Calculated properties

| Crystal | Space group | Case | Theory | Remark | Electron affinity [eV] |
|---|---|---|---|---|---|
| Hf2TiSnS8 | - | sheet | vdW-DF-C09 | - | 5.62 |
| Zn2PBr | R3m | sheet, 1 layer | revPBE+D3(BJ) | doubtful | 3.48 |
| Ga6Se3TeS2 | - | sheet | PBEsol | - | 3.66 |
| InGa₃Sb₄ | R3m, #160 | (112̄0)-oriented surface, 8.9 Å film | LDA | - | 4.08 |